formula  symmetry  system  method  remark  result
Lu-substituted polar orthorhombic HfO₂ with Lu on 18.8% of cation sites and 4.69% of the O sites vacant to compensate it  -  stress-free, one SQS (Hf₂₆Lu₆O₆₁), homogeneous switching, polar layers become spacers and spacers become polar  HSE06 on r²SCAN+rVV10 geometries  not checked against measurements; the polar phase is strongly distorted; a more distorted form of the stress-free polar phase is lower  transition-state energy for polarization switching, relative to the initial polar state 65.5 meV per formula unit
orthorhombic SnNi₃  No. 59  cell chosen so that a < b  r²SCAN  -  lattice constant a 4.2245 angstrom; unit-cell edge length b 5.2791 angstrom; cell length c 4.4954 angstrom
single Fe atom on suspended single-layer 1T-TiS₂ with one V_S in the top face  -  -  RPBE on r²SCAN+rVV10 geometries  the same calculation in r2SCAN+rVV10 missed its lab check  E_sheet + E_free atom − E_sheet+atom at the most stable site 3.63 eV; ΔE_TS for atom permeation, referenced to the gas-phase atom -1.90 eV; most favorable site energy, adatom on the perfect sheet as reference 0.14 eV; saddle-point energy for permeation through the sheet, relative to an adatom on the pristine sheet 1.87 eV
non-crystalline In–Ga–Zn oxide with [In]:[Ga]:[Zn] = 10:1:1  -  O atom (neighbours Ga at 1.86 Å (which has 4 O), In at 2.15 Å (6 O), In at 2.20 Å (6 O), In at 2.32 Å (7 O)), defect-free quenched configuration #1  HSE06 ΔSCF on r²SCAN geometries  not checked against measurements; a learned potential made the glass  E_B(O 1s) − ⟨E_B(O 1s, defect-free film)⟩ -0.13 eV
cubic AlRh  No. 221  freestanding [110]-oriented nanowire, 0.57 nm in diameter,, wire stoichiometry Al₄Rh₄, 8 atoms in the 1D unit cell  RPBE on rescaled r²SCAN geometries  -  DOS at E_F 0.472 states/(eV atom)
InGaZnO₄ in the amorphous phase  -  O atom (bonded to 1 Ga and 3 Zn; 3.26 Å from the defect) at an O vacancy holding one H (charge -1; as H on metal; the missing O was bonded to 3 In and 1 Zn; nearest metals In at 2.1 Å, Zn at 2.3 Å, In at 2.5 Å, In at 2.8 Å and Ga at 3.0 Å)  HSE06 on r²SCAN geometries  such values missed their lab check; a learned potential made the glass; it may ionize in a larger cell; metals trap two of the electrons, and in HSE06 such forms are almost never as stable as charge +1; includes a lasting rearrangement of the glass  ¹⁷O QCC (C_Q) 3.25 MHz
4H-SiC  -  substitutional Be on the C site, at the 2a Wyckoff position, CN = 4 (Si), d_avg = 1.89 Å, growth conditions most favourable for incorporation, Δμ(Be) = -0.13 eV, Δμ(C) = -0.59 eV, zero = pure element  r²SCAN with HSE06 band edges  not checked against measurements  formation energy in the +2 charge state with the Fermi level at the valence band maximum 3.17 eV; formation energy in the +1 charge state with the Fermi level at the valence band maximum 4.14 eV; formation energy in the 0 charge state with the Fermi level at the valence band maximum 5.37 eV; formation energy in the -1 charge state with the Fermi level at the valence band maximum 7.18 eV; formation energy in the -2 charge state with the Fermi level at the valence band maximum 9.59 eV; midgap formation energy 5.37 eV
cubic AlPdLi₂  No. 216  (001) single crystal, in-plane transport perpendicular to [110], fully diffuse surface scattering (p = 0)  r²SCAN + a Boltzmann size-effect model  not checked against measurements; its bulk resistivity comes from a calculation that missed its lab check  line resistivity at 295 K (5 nm CD, aspect ratio 1) 23.8 uOhm cm; line resistivity at 295 K (10 nm CD, aspect ratio 1) 15.4 uOhm cm; line resistivity at 295 K (20 nm CD, aspect ratio 1) 11.2 uOhm cm
I41/amd TiO₂ (anatase) as a freestanding (100) slab 8 cation layers thick  -  4 adsorbed H₂O per face in a 2×1 cell (72 Å²)  r²SCAN+rVV10  not checked against measurements  effective coordination number in cation layer 1 from the surface, averaged over both faces 5.5; effective coordination number in cation layer 2 from the surface, averaged over both faces 5.8; effective coordination number in cation layer 3 from the surface, averaged over both faces 5.9; effective coordination number in cation layer 4 from the surface, averaged over both faces 5.9
solid Ti(C5H5)2(OMe)Cl  -  molecular crystal, space group Pbca, 8 formula units per primitive cell  rev-vdW-DF2  -  closest intermolecular Ti···C contact 4.30 angstrom
hydrogenated amorphous silicon carbide (SiC:H) with 42% H (modelled as Si40C44H60)  -  reaction Si-C + HF → Si-F + H-C of one molecule with one Si-C bond, at one 1.9 Å bond picked for a low transition state, with the attacked Si bonded to 4 C, and the leaving C to 4 Si at angles of 84°, 104° and 136° to the bond  rev-vdW-DF2 on r²SCAN+rVV10 geometries  barely checked against measurements; the glass is a bond-switching model; probably about 0.2 eV too low, to judge by coupled cluster on molecules  energy of the transition state with respect to the separated reactants (free molecule and glass) 0.54 eV; reaction barrier measured from the molecule's most stable state beside the bond 0.97 eV
solid C14H42Si7 (SMILES C[Si](C)(C)[Si]1([Si](C)(C)C)[Si](C)(C)[Si](C)(C)[Si](C)(C)[Si]1(C)C)  -  C2 molecular crystal, primitive cell of 2 formula units  rev-vdW-DF2  -  mean Si–C bond distance 1.897 angstrom; mean Si-Si bond length 2.364 Å; minimum intermolecular H–H distance 2.13 angstrom; closest intermolecular C···H contact 2.88 angstrom; closest intermolecular Si···H contact 3.51 angstrom